Computed values

Interstitial Pt in ferroelectric LiNbO3 in R3c (in the growth that favours it most, with chemical potentials relative to the elements of 0 eV for Pt) was studied in r2SCAN with HSE06 band edges (remark: a lower state may be missing; the guest may have taken a host atom's site; not checked against measurements), where its formation energy E_f of the defect with charge +2 for a Fermi level at the top of the valence band equals -2.08 eV and its formation energy E_f of the defect with charge 0 for a Fermi level at the top of the valence band equals 4.49 eV.
A Si atom occupying an In lattice site in ordered In0.25Al0.75As in P-43m, no. 215 (ordered alloy, under the most favorable growth conditions for the defect, Δμ_Si = -0.16 eV and Δμ_In = -0.69 eV relative to the elemental phases) was studied in r2SCAN with HSE06 band edges (remark: not checked against measurements), where its formation energy E_f of the defect with charge +1 for a Fermi level at the top of the valence band equals -0.74 eV, its formation energy E_f of the defect with charge -1 for a Fermi level at the top of the valence band equals 3.37 eV and its E_form (EF at midgap) equals 0.34 eV.
A Sr atom occupying a Zr lattice site in ordered Hf0.5Zr0.5O2 in Cmmm, no. 65 (under the most favourable growth conditions for the dopant, Δμ_Sr = -5.72 eV and Δμ_Zr = -9.04 eV relative to the elemental phases) was studied in r2SCAN with HSE06 band edges + a polaron self-interaction correction (remark: the host itself is unstable; the chemical potentials are unsure; not checked against measurements), where its formation energy E_f of the defect with charge -1 for a Fermi level at the top of the valence band equals 5.52 eV.
A Bi atom occupying a P lattice site in ordered In0.5Al0.5P in P-4m2, no. 115 (Δμi = 0 for all elements, relative to the elemental phases) was studied in HSE (remark: not converged with the cell's size; not checked against measurements), where its formation energy E_f of the defect with charge +1 for a Fermi level at the top of the valence band equals 1.47 eV.